RPBE gives ZrWC (P3m1, trigonal) ((11-20)-plane biaxial strain: -1.5%) a density of states N(E) averaged over approximately EF ± 0.2 eV of 0.550 states/eV per atom and a mean magnitude of the group velocity on the Fermi surface of 2.212 10⁵ m/s. optB86b-vdW predicts that CdHgAsCl (P3m1, trigonal) (under 0.5 GPa pressure) has a density of states N(E) averaged over approximately EF ± 0.2 eV of 0.173 states/eV per atom.